Simulation summary

[r²SCAN+rVV10] ZrO2 (polar orthorhombic, No. 29) doped with La and Ta on 6.25% and 6.25% of the cation sites respectively, (001) film at +2% biaxial strain, one quasi-random Zr28La2Ta2O64 cell, uniform polarization reversal through the tetragonal structure (remark: the tetragonal structure is distorted): anion switching displacement relative to the cations (mean) = 0.494 Å, effective charge of an anion over its travel = -1.88 e
[r²SCAN+rVV10] polar o-ZrO2 co-doped with cation-site Al (3.12%) and anion-site H (1.56%), stress-free, one quasi-random Zr31AlO63H cell, uniform polarization reversal with the polar and spacer layers swapping roles: anion switching displacement relative to the cations (mean) = 0.540 Å, effective charge of an anion over its travel = -1.96 e
[r²SCAN+rVV10] Mg-doped polar orthorhombic (Pca2_1) ZrO2 with Mg on 3.12% of cation sites, compensating vacancies on 1.56% and uncompensated vacancies on 3.12% of the O sites, stress-free, one quasi-random Zr31MgO61 cell, uniform polarization reversal through the tetragonal structure: anion switching displacement relative to the cations (mean) = 0.553 Å, effective charge of an anion over its travel = -1.98 e
[r²SCAN+rVV10] polar orthorhombic (Pca21) HfO2 with La on 6.25% of the cation sites and compensating vacancies on 1.56% of the O sites, (111) film at -3% biaxial strain, one quasi-random Hf30La2O63 cell, uniform polarization reversal with oxygen crossing the cation planes, through Pbcm: anion switching displacement relative to the cations (mean) = 0.642 Å, effective charge of an anion over its travel = -2.04 e
[r²SCAN+rVV10] wz-AlN:Ca,Hf with 16.7% Ca and 16.7% Hf as percentages of all cation sites, (0001) film at -1% biaxial strain, one quasi-random Al32Ca8Hf8N48 cell, uniform polarization reversal through the layered hexagonal structure: anion switching displacement relative to the cations (mean) = 1.180 Å, effective charge of an anion over its travel = -2.99 e
[r²SCAN+rVV10] wz-GaN:Be,Sn with 12.5% Be and 12.5% Sn as percentages of all cation sites, stress-free, one quasi-random Ga36Be6Sn6N48 cell, uniform polarization reversal through the layered hexagonal structure: anion switching displacement relative to the cations (mean) = 1.264 Å, effective charge of an anion over its travel = -2.97 e
[r²SCAN+rVV10] polar orthorhombic (Pca21) ZrO2 with Er on 6.25% of the cation sites and compensating vacancies on 1.56% of the O sites, (111) film at +2% biaxial strain, one quasi-random Zr30Er2O63 cell, uniform polarization reversal with oxygen crossing the cation planes, through Pbcm: anion switching displacement relative to the cations (mean) = 0.777 Å, effective charge of an anion over its travel = -2.01 e
[r²SCAN+rVV10] La-doped polar orthorhombic ZrO2 (Pca2₁) with La on 6.25% of cation sites and charge-compensating vacancies on 1.56% of O sites, (111) film at -1% biaxial strain, one quasi-random Zr30La2O63 cell, uniform polarization reversal through the tetragonal structure: anion switching displacement relative to the cations (mean) = 0.506 Å, effective charge of an anion over its travel = -1.97 e
[r²SCAN+rVV10] Sc-doped polar orthorhombic HfO2 (Pca2₁) with Sc on 6.25% of cation sites and charge-compensating vacancies on 1.56% of O sites, (001) film at +2% biaxial strain, one quasi-random Hf30Sc2O63 cell, uniform polarization reversal with the polar and spacer layers swapping roles: anion switching displacement relative to the cations (mean) = 0.500 Å, effective charge of an anion over its travel = -1.86 e
[r²SCAN+rVV10] polar orthorhombic (Pca21) ZrO2 with Sr on 3.12% of the cation sites, compensating vacancies on 1.56% of the O sites and uncompensated vacancies on 3.12% of the O sites, stress-free, one quasi-random Zr31SrO61 cell, uniform polarization reversal with the polar and spacer layers swapping roles: anion switching displacement relative to the cations (mean) = 0.508 Å, effective charge of an anion over its travel = -2.03 e
[r²SCAN+rVV10] noncentrosymmetric orthorhombic Pca2₁ polymorph of Hf0.5Zr0.5O2, (101) film at +3% biaxial strain, one quasi-random Hf16Zr16O64 cell, uniform polarization reversal with oxygen crossing the cation planes, through Pbcm: anion switching displacement relative to the cations (mean) = 0.780 Å, effective charge of an anion over its travel = -2.06 e
[r²SCAN+rVV10] polar orthorhombic (Pca21) HfO2 with Al on 6.25% of the cation sites and Nb on 6.25% of the cation sites, (001) film at -2% biaxial strain, one quasi-random Hf28Al2Nb2O64 cell, uniform polarization reversal with oxygen crossing the cation planes, through Pbcm: anion switching displacement relative to the cations (mean) = 0.714 Å, effective charge of an anion over its travel = -1.97 e
[r²SCAN+rVV10] HfO2 (polar orthorhombic, No. 29) doped with Sc and P on 3.12% and 3.12% of the cation sites respectively, stress-free, one quasi-random Hf30ScPO64 cell, uniform polarization reversal with the polar and spacer layers swapping roles: anion switching displacement relative to the cations (mean) = 0.520 Å, effective charge of an anion over its travel = -1.94 e
[r²SCAN+rVV10] Y-doped polar orthorhombic HfO2 (Pca2₁) with Y on 6.25% of cation sites and charge-compensating vacancies on 1.56% of O sites, (001) film at +2% biaxial strain, one quasi-random Hf30Y2O63 cell, uniform polarization reversal with oxygen crossing the cation planes, through Pbcm: anion switching displacement relative to the cations (mean) = 0.732 Å, effective charge of an anion over its travel = -2.09 e
[r²SCAN+rVV10] HfO2 (polar orthorhombic, No. 29) doped with Ba and Mo on 6.25% and 6.25% of the cation sites respectively, stress-free, one quasi-random Hf28Ba2Mo2O64 cell, uniform polarization reversal through the tetragonal structure (remark: the tetragonal structure is distorted): anion switching displacement relative to the cations (mean) = 0.531 Å, effective charge of an anion over its travel = -1.95 e
[r²SCAN+rVV10] Mg-doped polar orthorhombic Hf0.5Zr0.5O2 (Pca2₁) with Mg on 6.25% of cation sites and charge-compensating vacancies on 3.12% of O sites, (111) film at -2% biaxial strain, one quasi-random Hf15Zr15Mg2O62 cell, uniform polarization reversal with oxygen crossing the cation planes, through Pbcm: anion switching displacement relative to the cations (mean) = 0.736 Å, effective charge of an anion over its travel = -1.99 e
[r²SCAN+rVV10] polar orthorhombic (Pca21) Hf0.75Zr0.25O2 with Ge on 3.12% of the cation sites, stress-free, one quasi-random Hf23Zr8GeO64 cell, uniform polarization reversal through the tetragonal structure: anion switching displacement relative to the cations (mean) = 0.531 Å, effective charge of an anion over its travel = -1.94 e
[r²SCAN+rVV10] Eu-doped polar orthorhombic Hf0.5Zr0.5O2 (Pca2₁) with Eu on 6.25% of cation sites and charge-compensating vacancies on 1.56% of O sites, stress-free, one quasi-random Hf15Zr15Eu2O63 cell, uniform polarization reversal through the tetragonal structure (remark: the tetragonal structure is distorted): anion switching displacement relative to the cations (mean) = 0.534 Å, effective charge of an anion over its travel = -1.96 e
[r²SCAN+rVV10] Pca21 Al:ZrO2 (12.5% Al on the cation sublattice, 3.12% compensating V_O on the O sublattice, dopants filling adjacent (001) cation planes in sequence), stress-free, Zr28Al4O62 cell, uniform polarization reversal with oxygen crossing the cation planes, through Pbcm (remark: the polar phase is strongly distorted): anion switching displacement relative to the cations (mean) = 0.821 Å, effective charge of an anion over its travel = -1.97 e
[r²SCAN+rVV10] In-doped polar orthorhombic ZrO2 (Pca2₁) with In on 6.25% of cation sites and charge-compensating vacancies on 1.56% of O sites, (111) film at +2% biaxial strain, one quasi-random Zr30In2O63 cell, uniform polarization reversal with oxygen crossing the cation planes, through Pbcm: anion switching displacement relative to the cations (mean) = 0.776 Å, effective charge of an anion over its travel = -2.03 e
[r²SCAN+rVV10] polar Pca2₁ phase of Hf0.5Zr0.5O2 with 12.5 cat.% Ti, (001) film at -2% biaxial strain, one quasi-random Hf14Zr14Ti4O64 cell, uniform polarization reversal with oxygen crossing the cation planes, through Pbcm: anion switching displacement relative to the cations (mean) = 0.664 Å, effective charge of an anion over its travel = -1.96 e
[r²SCAN+rVV10] polar orthorhombic (Pca21) HfO2 with Y on 6.25% of the cation sites and Nb on 6.25% of the cation sites, (001) film at +2% biaxial strain, one quasi-random Hf28Y2Nb2O64 cell, uniform polarization reversal with the polar and spacer layers swapping roles: anion switching displacement relative to the cations (mean) = 0.521 Å, effective charge of an anion over its travel = -1.87 e
[r²SCAN+rVV10] polar orthorhombic (Pca21) ZrO2 with Ge on 6.25% of the cation sites and Ti on 6.25% of the cation sites, stress-free, one quasi-random Zr28Ge2Ti2O64 cell, uniform polarization reversal through the tetragonal structure (remark: the polar phase is strongly distorted): anion switching displacement relative to the cations (mean) = 0.389 Å, effective charge of an anion over its travel = -1.93 e
[r²SCAN+rVV10] wz-AlN:Zn,Zr with 8.33% Zn and 8.33% Zr as percentages of all cation sites, (0001) film at -3% biaxial strain, one quasi-random Al40Zn4Zr4N48 cell, uniform polarization reversal through the layered hexagonal structure: anion switching displacement relative to the cations (mean) = 1.274 Å, effective charge of an anion over its travel = -2.89 e